First-principles data

Formula & Symmetry & System & Functional & Remark & Result & experiment \\
\hline
Ba3Mn2S7 & I4/mmm, #139 & at a temperature of 300 K & r²SCAN & metallic, and in good metals electrons carry most of the heat; the lattice part leaves out scattering by electrons, so may be too high & κ_L,a 1.2 W m-1 K-1; lattice thermal conductivity κ_l in the b direction 1.2 W m-1 K-1; lattice thermal conductivity along [001] 0.57 W m-1 K-1 & - \\
Ag2AlCr2S6 & C2/m, #12 & at a temperature of 300 K & r²SCAN & - & κ_L,a 6.0 W m-1 K-1; lattice thermal conductivity κ_l in the b direction 4.2 W m-1 K-1; lattice thermal conductivity along [001] 7.5 W m-1 K-1 & - \\
Zn2SiO5 & Imm2 & at 600 K & r²SCAN & - & κ_L,a 3.3 W m-1 K-1; lattice thermal conductivity κ_l in the b direction 2.7 W m-1 K-1; lattice thermal conductivity along [001] 3.4 W m-1 K-1 & - \\
TiV2Se4 & C2/m, #12 & at a temperature of 600 K & r²SCAN & - & κ_L,a 2.5 W m-1 K-1; lattice thermal conductivity κ_l in the b direction 3.3 W m-1 K-1; lattice thermal conductivity along [001] 2.2 W m-1 K-1 & - \\
Cd2SnSiAs4 & I-4, #82 & at a temperature of 600 K & r²SCAN+rVV10 & - & κ_L,a 2.7 W m-1 K-1; lattice thermal conductivity κ_l in the b direction 2.7 W m-1 K-1; lattice thermal conductivity along [001] 2.5 W m-1 K-1 & - \\
PbSe & Cm & at 300 K & r²SCAN+rVV10 & - & κ_L,a 0.65 W m-1 K-1; lattice thermal conductivity κ_l in the b direction 0.92 W m-1 K-1; lattice thermal conductivity along [001] 0.76 W m-1 K-1 & PbSe (Fm-3m): thermal conductivity = 1.7 W/(m K) (lattice part, approximate), thermal conductivity = 0.017 W/(cm K), or 1.7 W/(m K) (298 K, lattice part) \\
GaCrMoO6 & P42nm & at 600 K & r²SCAN+U & - & lattice thermal conductivity 4.4 W m-1 K-1; κ_lat without phonon-isotope scattering 4.5 W m-1 K-1; κ_lat (grain size 100 nm) 3.7 W m-1 K-1; lattice contribution to the thermal diffusivity 1.2 mm²/s; constant-volume heat capacity 3.67 MJ/(m³ K); anharmonic linewidth/frequency (heat-capacity-weighted, %) 5.3 & - \\
chromium diselenide & R3m, #160 & at a temperature of 600 K & r²SCAN+rVV10 & - & κ_L,a 19 W m-1 K-1; lattice thermal conductivity κ_l in the b direction 19 W m-1 K-1; lattice thermal conductivity along [001] 1.2 W m-1 K-1 & - \\
Mg2HfO4 & Fd-3m, #227 & at a temperature of 300 K & r²SCAN & - & lattice thermal conductivity 20 W m-1 K-1; κ_lat without phonon-isotope scattering 20 W m-1 K-1; κ_lat (grain size 100 nm) 9.2 W m-1 K-1; lattice contribution to the thermal diffusivity 7.2 mm²/s; constant-volume heat capacity 2.74 MJ/(m³ K); anharmonic linewidth/frequency (heat-capacity-weighted, %) 1.5 & - \\
Ga2SiTe & I-42d, #122 & at a temperature of 600 K & r²SCAN+rVV10 & - & κ_L,a 5.8 W m-1 K-1; lattice thermal conductivity κ_l in the b direction 5.8 W m-1 K-1; lattice thermal conductivity along [001] 5.1 W m-1 K-1 & - \\
strontium uranate & R-3m, #166 & at a temperature of 600 K & r²SCAN & - & lattice thermal conductivity 4.2 W m-1 K-1; κ_lat without phonon-isotope scattering 4.3 W m-1 K-1; κ_lat (grain size 100 nm) 3.5 W m-1 K-1; lattice contribution to the thermal diffusivity 1.5 mm²/s; constant-volume heat capacity 2.84 MJ/(m³ K); anharmonic linewidth/frequency (heat-capacity-weighted, %) 4.1 & - \\
ordered Sr0.25Ca0.75Se & P4/mmm, #123 & at a temperature of 600 K & r²SCAN+rVV10 & - & lattice thermal conductivity 5.0 W m-1 K-1; κ_lat without phonon-isotope scattering 5.1 W m-1 K-1; κ_lat (grain size 100 nm) 3.5 W m-1 K-1; lattice contribution to the thermal diffusivity 3.3 mm²/s; constant-volume heat capacity 1.52 MJ/(m³ K); anharmonic linewidth/frequency (heat-capacity-weighted, %) 2.5 & - \\
terbium(III) arsenate & I41/amd, #141 & at a temperature of 300 K & r²SCAN & - & lattice thermal conductivity 11 W m-1 K-1; κ_lat without phonon-isotope scattering 11 W m-1 K-1; κ_lat (grain size 100 nm) 6.9 W m-1 K-1; lattice contribution to the thermal diffusivity 4.8 mm²/s; constant-volume heat capacity 2.31 MJ/(m³ K); anharmonic linewidth/frequency (heat-capacity-weighted, %) 1.3 & - \\
TiPd4Al5 & P4/mmm, #123 & at a temperature of 600 K & r²SCAN & metallic, and in good metals electrons carry most of the heat; the lattice part leaves out scattering by electrons, so may be too high & lattice thermal conductivity 1.8 W m-1 K-1; κ_lat without phonon-isotope scattering 1.8 W m-1 K-1; κ_lat (grain size 100 nm) 1.5 W m-1 K-1; lattice contribution to the thermal diffusivity 0.63 mm²/s; constant-volume heat capacity 2.77 MJ/(m³ K); anharmonic linewidth/frequency (heat-capacity-weighted, %) 4.3 & - \\
double perovskite Sr2CrOsO6 & R-3, #148 & at a temperature of 600 K & r²SCAN+U & - & lattice thermal conductivity 2.0 W m-1 K-1; κ_lat without phonon-isotope scattering 2.0 W m-1 K-1; κ_lat (grain size 100 nm) 1.9 W m-1 K-1; lattice contribution to the thermal diffusivity 0.62 mm²/s; constant-volume heat capacity 3.25 MJ/(m³ K); anharmonic linewidth/frequency (heat-capacity-weighted, %) 5.8 & - \\
RbGd2CuSe4 & Cmcm, #63 & at a temperature of 300 K & r²SCAN+rVV10 & - & lattice thermal conductivity 2.2 W m-1 K-1; κ_lat without phonon-isotope scattering 2.3 W m-1 K-1; κ_lat (grain size 100 nm) 1.6 W m-1 K-1; lattice contribution to the thermal diffusivity 1.5 mm²/s; constant-volume heat capacity 1.52 MJ/(m³ K); anharmonic linewidth/frequency (heat-capacity-weighted, %) 1.9 & - \\
Na3SnSi3O9F & C2/m, #12 & at a temperature of 300 K & r²SCAN & - & lattice thermal conductivity 2.6 W m-1 K-1; κ_lat without phonon-isotope scattering 2.6 W m-1 K-1; κ_lat (grain size 100 nm) 2.1 W m-1 K-1; lattice contribution to the thermal diffusivity 1.2 mm²/s; constant-volume heat capacity 2.20 MJ/(m³ K); anharmonic linewidth/frequency (heat-capacity-weighted, %) 2.9 & - \\
Ti2Ni2GaSb & I-42d, #122 & at a temperature of 600 K & r²SCAN & - & κ_L,a 6.6 W m-1 K-1; lattice thermal conductivity κ_l in the b direction 6.6 W m-1 K-1; lattice thermal conductivity along [001] 6.1 W m-1 K-1 & - \\
Li8PtO6 & R-3, #148 & at a temperature of 300 K & r²SCAN & - & lattice thermal conductivity 5.2 W m-1 K-1; κ_lat without phonon-isotope scattering 5.2 W m-1 K-1; κ_lat (grain size 100 nm) 4.0 W m-1 K-1; lattice contribution to the thermal diffusivity 1.5 mm²/s; constant-volume heat capacity 3.51 MJ/(m³ K); anharmonic linewidth/frequency (heat-capacity-weighted, %) 4.1 & - \\
thulium oxysulfide & P-3m1, #164 & at a temperature of 600 K & r²SCAN & - & κ_L,a 8.3 W m-1 K-1; lattice thermal conductivity κ_l in the b direction 8.3 W m-1 K-1; lattice thermal conductivity along [001] 5.4 W m-1 K-1 & - \\
SrAl2Te4 & I422, #97 & at a temperature of 300 K & r²SCAN+rVV10 & - & κ_L,a 1.1 W m-1 K-1; lattice thermal conductivity κ_l in the b direction 1.1 W m-1 K-1; lattice thermal conductivity along [001] 3.0 W m-1 K-1 & - \\
strontium aluminum niobate & Fm-3m, #225 & at a temperature of 300 K & r²SCAN & - & lattice thermal conductivity 9.0 W m-1 K-1; κ_lat without phonon-isotope scattering 9.0 W m-1 K-1; κ_lat (grain size 100 nm) 7.5 W m-1 K-1; lattice contribution to the thermal diffusivity 3.3 mm²/s; constant-volume heat capacity 2.71 MJ/(m³ K); anharmonic linewidth/frequency (heat-capacity-weighted, %) 2.1 & - \\
GdRuO4 & C2/c, #15 & at a temperature of 600 K & r²SCAN & - & lattice thermal conductivity 3.9 W m-1 K-1; κ_lat without phonon-isotope scattering 3.9 W m-1 K-1; κ_lat (grain size 100 nm) 3.0 W m-1 K-1; lattice contribution to the thermal diffusivity 1.2 mm²/s; constant-volume heat capacity 3.14 MJ/(m³ K); anharmonic linewidth/frequency (heat-capacity-weighted, %) 3.2 & - \\
ZnNiSnO4 & Imma, #74 & at a temperature of 600 K & r²SCAN+U & - & lattice thermal conductivity 11 W m-1 K-1; κ_lat without phonon-isotope scattering 11 W m-1 K-1; κ_lat (grain size 100 nm) 5.9 W m-1 K-1; lattice contribution to the thermal diffusivity 3.2 mm²/s; constant-volume heat capacity 3.39 MJ/(m³ K); anharmonic linewidth/frequency (heat-capacity-weighted, %) 2.7 & - \\